With AFQMC, we obtain for Li₂GeMoN₄ [No. 82] a cohesive energy of 4.608 eV/atom.

Calculations on magnesium boron nitride (Mg₃BN₃) [No. 123] with AFQMC yield a cohesive energy of 4.567 eV/atom.

With AFQMC, we obtain for potassium bismuth sulfide (KBiS₂) [No. 164] a cohesive energy of 3.259 eV/atom.

With AFQMC, we obtain for Al4PN3 [Pm-3m] a cohesive energy of 4.631 eV/atom.

Calculations on Li₇AgO₄ [No. 215] with AFQMC yield a cohesive energy of 3.778 eV/atom.

With AFQMC, we obtain for NaSbTe₂ [No. 166] a cohesive energy of 2.707 eV/atom.

Calculations on wurtzite gallium(III) nitride [No. 186] with AFQMC yield a cohesive energy of 4.604 eV/atom. In experiments on GaN (P63mc), the cohesive energy is 205.6 kcal/mol (atomization energy per formula unit).

With AFQMC, we obtain for AlSF [No. 156] a cohesive energy of 4.718 eV/atom.

Calculations on B₂Al₂NP₃ [No. 5] with AFQMC yield a cohesive energy of 4.797 eV/atom.

Calculations on quicklime (CaO) [No. 216] with AFQMC yield a cohesive energy of 5.224 eV/atom. As measured, CaO (Fm-3m) has a cohesive energy of 1062 kJ/mol, or 5.503 eV per atom (standard enthalpy of atomisation).

Calculations on NaCaP [No. 216] with AFQMC yield a cohesive energy of 3.086 eV/atom.

Calculations on InPS₂Se₂ [No. 5] with AFQMC yield a cohesive energy of 3.302 eV/atom.

With AFQMC, we obtain for RbAlS2 [C2/c] a cohesive energy of 4.133 eV/atom.

Calculations on magnesia (MgO) [No. 136] with AFQMC yield a cohesive energy of 5.067 eV/atom. In experiments on MgO (cubic, Fm-3m), the cohesive energy is 5.17 eV per atom (atomization enthalpy at 298 K, thermochemical cycle).

With AFQMC, we obtain for BaMg₂O₃ [No. 71] a cohesive energy of 5.119 eV/atom.

Calculations on CsGaPH [No. 156] with AFQMC yield a cohesive energy of 2.858 eV/atom.